At the LDA level, SrCaAg2Cu2Si4 (C222) (remark: doubtful: it includes the strain energy of another functional's geometry) shows a ΔE$_{f}$ of -0.4 eV atom⁻¹.
According to r²SCAN, SiO$_{2}$ (C2, #5) has a total (electronic + ionic) dielectric constant of 3. When SiO2 (amorphous) is measured, the static permittivity is 3.9 (298 K).
According to HSE, Hg$_{3}$Mg$_{3}$Se$_{5}$Te (P3m1, #156) has an effective mass of electrons of 0.09 m0.
At the MACE-MPA-0 (machine-learned potential) level, Ir$_{3}$Ni$_{3}$Ge$_{2}$Si (P$\bar{6}$2m, #189) (remark: without LO-TO splitting) shows a maximum zone-center phonon frequency (no LO-TO splitting) of 358 cm⁻¹.
According to HSE12s, PtAu$_{3}$ (P4/mmm, #123) has a density of electronic states g(E) within roughly 0.2 eV on either side of the Fermi level of 0.306 states/eV per atom and a Fermi-surface average of v$_{F}$ of 10.14 10⁵ m/s.
At the HSE12s level, ordered InAs$_{0.25}$P$_{0.75}$ (Cm, #8) (with the lattice vectors of In$_{4}$SbP$_{3}$) shows a calculated energy band gap of 0.8 eV.
At the GGA-PBEsol level, AuBiOTe (Cmme, #67) (at 4.5 GPa) shows a cell volume per atom of 20 Å^3/atom.
At the GGA-PBEsol level, ordered Ge$_{0.5}$Si$_{0.5}$O$_{2}$ (Cmmm, #65) (shear strain of +3% between the [001] and [100] directions) shows an E$_{strained}$ − E$_{unstrained}$ of 5.130 meV per atom and a shear stress σ$_{s}$ of 6.347 GPa.
At the HISS+SOC level, ordered RhCd$_{0.5}$Hg$_{1.5}$ (Cmmm, #65) shows a cell volume per atom of 18 Å^3/atom.
At the r²SCAN level, Ru5Ag3 (Amm2) shows a volumetric mass density of 11.31 g/cm^3, a mean nearest-neighbor separation of 2.501 Å, a unit cell dimension a of 4.439 Å, a cell length b of 5.472 Å, a lattice parameter c of 10.03 Å and a mean distance d$_{avg}$ of the 12 nearest atoms from the Ag site of 2.819 Å.
According to GGA-PBEsol, hexagonal Y3CuSnSe7 (P63) has a calculated lowest direct band-gap energy E$_{dir}$ of 1.070 eV.
At the GGA-PBEsol level, ordered In$_{0.75}$Al$_{0.25}$P$_{0.5}$Sb$_{0.5}$ (P3m1, #156) shows a bulk modulus B$_{0}$ of 55 GPa.
According to SCAN, LaPt$_{2}$Al$_{2}$B (P4/mmm, #123) (remark: doubtful: it includes the strain energy of another functional's geometry) has a ΔE$_{f}$ of -0.9 eV atom⁻¹.
At the HSE level, Ta$_{3}$Ir$_{4}$Cu (Pmmm, #47) shows an elastic-constant Debye temperature T$_{D}$ of 311.3 K.
At the GGA-PBEsol level, Ag2MgSiO4 (C2/m) shows an elastic-constant Debye temperature T$_{D}$ of 455.1 K.
At the HSE level, MnZrO$_{3}$ (R$\bar{3}$, #148) shows a calculated lowest direct band-gap energy E$_{dir}$ of 4.750 eV and a maximum site-projected spin moment of 4.418 μ_B.
According to HSE12s, KNaN$_{2}$Cl (C2/m, #12) has a calculated energy band gap of 0.0 eV.
At the DSH level, ordered Ga$_{0.4}$Al$_{0.6}$P (R3m, #160) (at 4 GPa) shows a calculated energy band gap of 2.3 eV.
According to PET-MAD-S 1.6+D3(BJ) (machine-learned potential), Al2PAs (P-4m2) (at 1 GPa) has an average lattice thermal conductivity at 300 K of 70.39 W/(m K), an in-plane (⊥ c) lattice thermal conductivity at 300 K of 74.94 W/(m K), a lattice thermal conductivity κ$_{L}$ along c at 300 K of 61.28 W/(m K) and an isotopically pure lattice thermal conductivity κ$_{pure}$ at 300 K, averaged over x, y and z of 70.39 W/(m K).
According to HISS, SrMgAl$_{4}$ (P6/mmm, #191) has a density of electronic states g(E) within roughly 0.2 eV on either side of the Fermi level of 0.377 states/eV per atom.
At the SevenNet-l3i5 (machine-learned potential) level, InGa$_{2}$N$_{3}$ (P3m1, #156) (under biaxial strain of +1.2% in the (0001) plane) shows an E$_{strained}$ − E$_{unstrained}$ of 3.725 meV per atom and a mean biaxial stress (tension positive) of 3.708 GPa.
According to rVV10, GePTe$_{3}$ (R$\bar{3}$, #148) (under biaxial strain of +1.5% in the (0001) plane) (remark: without LO-TO splitting) has a maximum zone-center phonon frequency (no LO-TO splitting) of 265 cm⁻¹.
According to MS-PBEl, CaF$_{2}$ (Pnnm, #58) has a calculated energy band gap of 7.4 eV. Experimentally, CaF2 (Fm-3m) has a band gap of 12.0 eV (approximate value).
According to HISS, ordered ScZr$_{0.5}$Ti$_{0.5}$In (P$\bar{3}$m1, #164) has a magnetic moment per atom of 0.6 Bohr magnetons per atom.